Simulation summary

PBEsol with a finer k-mesh on r²SCAN+rVV10 geometries predicts that the short-circuited Ru(0001)/Pca2_1-ZrO2(111)/Ru(0001) heterostructure (6 cation planes thick, hcp Ru strained to fit the film, abrupt single-domain model, polarization counted from cubic fluorite, with 1/2 H added for each outermost cation at its top interface) (remark: not checked against measurements) has a ΔE (Pup state minus P_down state) of -0.17 J/m².
PBEsol with a finer k-mesh on r²SCAN+rVV10 geometries predicts that a parallel-plate capacitor of wurtzite-type Al0.67Sc0.33N(0001) with both Mo(110) plates grounded (8 cation planes thick, ordered alloy with zigzag chains of the rarer cation, bcc Mo strained to fit the film, abrupt single-domain model, with W in place of the metal of the electrode's first plane at its top interface) (remark: not checked against measurements) has a ΔE (Pup state minus P_down state) of -0.19 J/m².